Simulation summary

[GGA-PBE] Nb1 Sn1 Te8 Zr2 (space group P2/m, No. 10): density of states within about 0.4 eV of the Fermi level = 0.444 states/eV per atom
[HSE] Al2 N1 P1 (space group P3m1, No. 156): calculated band gap = 0.5 eV